compound & space group & case & theory & result \\
\hline
InSr$_5$ & R32, no. 155 & - & DFT-PBEsol & volume 43.6 Å³/atom \\
Ga$_2$Si$_2$O$_7$ & C2/m, no. 12 & - & HSE06+BSE & refractive index at 589 nm with excitons 1.876 \\
SiC$_3$ & P31m, no. 157 & - & DFT-r2SCAN & volume 8.0 Å³/atom \\
Cu$_2$LaMg$_2$ & I4/mmm, no. 139 & - & DFT-r2SCAN & resistivity from phonons at 300 K (in the basal plane) 16.97 μΩ cm; resistivity from phonons at 300 K (along c) 17.79 μΩ cm; electron-phonon coupling constant λ 0.426; electrons' mean free path at 300 K 6.569 nm \\
Ta5V & P4/mmm & - & DFT-r2SCAN & lowest optical phonon at the zone centre (negative if imaginary) 55.11 cm⁻¹ \\
In$_3$GaAlAs$_5$ & Cm & - & DFT-PBEsol & shear modulus (Hill average) 31.31 GPa; Young's modulus (Hill average) 80.16 GPa; Poisson's ratio (Hill average) 0.280; Vickers hardness (empirical estimate) 4.729 GPa; longitudinal speed of sound in a polycrystal 4.422 km/s; transverse speed of sound in a polycrystal 2.445 km/s \\
ZnLiRbO$_2$ & P3m1, no. 156 & constrained to the KLiZnO$_2$ lattice & DFT-HSE06 & computed band gap 3.63 eV \\
VNbO$_5$ & P4/nmm, no. 129 & - & DFT-HSE06 & computed smallest direct gap 3.159 eV \\
GaV$_4$C$_2$As & P$\bar{6}$m2, no. 187 & - & DFT-r2SCAN & lattice constant a 3.015 Å; lattice constant c 11.99 Å; density 6.552 g/cm³; mean distance to the nearest neighbour 2.177 Å \\
Ga$_2$Al$_2$SrBaO$_8$ & P$\bar{3}$, no. 147 & - & MACE-MPA-0 (machine-learned potential) & bulk modulus 90 GPa \\
Nb$_4$Hf & R$\bar{3}$m, no. 166 & - & DFT-PBEsol & density of states within about 0.2 eV of the Fermi level 1.429 states/eV per atom; shear modulus (Hill average) 42.29 GPa; Young's modulus (Hill average) 116.8 GPa; elastic constant C11 215.9 GPa; elastic constant C12 135.8 GPa; elastic constant C13 133.8 GPa \\
Zn$_2$AgBO$_4$ & I$\bar{4}$2m, no. 121 & - & DFT-PBEsol & computed smallest direct gap 1.284 eV \\